Calculated properties

Tl$_{2}$SrO$_{2}$ (No. 166) | rev-vdW-DF2 | net magnetization 0.00 μB/atom
CeCdF6 (R-3) | r2SCAN | net magnetization 0.00 μB/atom
K$_{2}$Zn$_{13}$Te$_{14}$ (No. 115) | r2SCAN+rVV10 | net magnetization 0.00 μB/atom
Cs$_{2}$Ni$_{3}$Se$_{4}$ (No. 72) | r2SCAN | net magnetization 0.00 μB/atom
MnI2 (P-3m1) | r2SCAN+rVV10 | net magnetization 0.00 μB/atom
Si$_{15}$BC$_{16}$ (No. 8) | r2SCANh | net magnetization 0.00 μB/atom
metamunirite (NaVO$_{3}$) | r2SCAN+U | net magnetization 0.00 μB/atom
As2Te3 (P21/c) | HSE06+D3 | net magnetization 0.00 μB/atom
Cs11Be3Ge4F13 (R3) | r2SCAN | net magnetization 0.00 μB/atom
Cs$_{2}$AuTi$_{9}$N$_{12}$ (No. 2) | r2SCAN | net magnetization 0.00 μB/atom
Ca3HfZrO7 (P21) | r2SCAN | net magnetization 0.00 μB/atom
Na$_{8}$Ta$_{9}$N$_{18}$ (No. 12) | r2SCAN | net magnetization 0.00 μB/atom
Tl$_{2}$WO$_{6}$ (No. 13) | r2SCAN+rVV10 | net magnetization 0.00 μB/atom
LaRhSe$_{3}$ (No. 62) | r2SCAN+rVV10 | net magnetization 0.00 μB/atom
Ti$_{2}$MnCo$_{3}$ (No. 166) | r2SCAN | net magnetization 0.79 μB/atom
Ag$_{15}$Cu$_{8}$Hg(PO$_{4}$)$_{8}$ (No. 1) | r2SCAN (remark: the magnetic order is undecided) | net magnetization 0.02 μB/atom
Ca(PF6)2 (P-4m2) | r2SCAN+rVV10 | net magnetization 0.00 μB/atom
Ca2PBr (R-3m) | r2SCAN+rVV10 | net magnetization 0.00 μB/atom
Rb$_{9}$Mg$_{3}$H$_{14}$F (No. 140) | r2SCAN | net magnetization 0.00 μB/atom
W$_{3}$P (No. 121) | r2SCAN | net magnetization 0.00 μB/atom
Gd$_{2}$BeSiO$_{6}$ (No. 148) | r2SCAN | net magnetization 0.00 μB/atom
TiSnO$_{4}$ (No. 60) | r2SCAN | net magnetization 0.00 μB/atom
SnGeSi$_{2}$H$_{4}$ (No. 6) | r2SCAN | net magnetization 0.00 μB/atom
NbSbS$_{2}$ (No. 166) | r2SCAN+rVV10 (remark: the magnetic order is undecided) | net magnetization 0.17 μB/atom